First-principles data

crystal	symmetry	case	functional	result	experiment
andalusite (Al2SiO5)	-	biaxially strained by -0.75% in the (001) plane	PBE	computed band gap 4.86 eV	unstrained Al2SiO5 (andalusite, Pnnm): band gap 9.2 eV (300 K, normal-incidence specular reflectance)
SnGe2Se3	No. 156	-	HSE06	computed band gap 0.38 eV	-
niobium monophosphide (NbP)	No. 109	biaxially strained by +2.25% in the (001) plane	r2SCAN	lowest optical phonon at the zone centre (negative if imaginary) 161.8 cm⁻¹	-
InAlN2	No. 156	uniaxial strain ∥ [0001]: +1.5%	PBE	energy relative to the unstrained cell 2.192 meV/atom; uniaxial stress, positive in tension 3.813 GPa	-
Al3InN4	P-43m	-	PBE	lattice constant a 4.558 Å; density 4.416 g/cm³; mean distance to the nearest neighbour 1.953 Å; shortest distance from In to its first shell of neighbours 2.129 Å; longest distance from In to its first shell of neighbours 2.129 Å	-
Ag2NiF5	No. 15	-	PBE+U	magnetic moment 0.00 μB/atom	-
dibismuth tritelluride (Bi2Te3)	-	2D slab	PBE+D3(BJ)	electron affinity 4.32 eV	-
HfVSe4	Cmmm	-	PBEsol	volume 22.8 Å³/atom	-